First-principles data

formula & space group & case & functional & result \\
\hline
hexagonal VNb₂N₃ & P6̄m2, hexagonal & - & DFT (r2SCAN) & volume 10.2 Å³ per atom \\
tetragonal Al₅CoFe₄ & P4/m, tetragonal & double counting: fixed, bands: r2scan, kelvin: 600 & r2SCAN+DMFT at 600 K with a fixed double counting & magnetic ions' share of the states at the poorer edge of the gap by DMFT, taken as 0 if there is no gap or a wide band sets it 0.00 % \\
orthorhombic TiY₂BaO₆ & Cmc2₁, orthorhombic & - & DFT (r2SCAN) & volume 15.6 Å³ per atom \\
Li3Be2(PO4)F4 & I-4 & - & DFT (r2SCAN) & volume 10.0 Å³ per atom \\